First-principles data

PBE predicts that platinum substituting for ruthenium (Pt_Ru) in Co3RuGeSi3 in R3, no. 146 (1/4 substitution) (remark: doubtful) has a mean density of states in a window of roughly ±0.4 eV centred on E_F of 0.471 states/eV per atom and a spin polarisation near the Fermi level of -14.23 %. PBE predicts that NbHf2CN2 in I4mm, no. 107 has a mean density of states in a window of roughly ±0.4 eV centred on E_F of 0.318 states/eV per atom.